| Formula | Symmetry | System | Method | Remark | Minimum first-shell distance around Re [Å] | d_max from Re to its first coordination shell [Å] |
|---|---|---|---|---|---|---|
| Zr4V4W3Re | C2/m | - | DFT (PBE) | - | 2.623 | 2.635 |
| rhenium molybdenum oxide (ReMoO6) | #123 | +2% (001) biaxial strain, out-of-plane dimension fixed | DFT-LDA | doubtful | 1.870 | 1.881 |
| Mo3ReS5Se3 | #6 | - | PBE+D3(BJ) | - | 2.366 | 2.508 |
| rhenium molybdenum oxide (ReMoO5) | #9 | - | DFT (PBE) | - | 1.857 | 2.082 |
| MoReTe4 | Cm | - | PBE+D3(BJ) | - | 2.650 | 3.391 |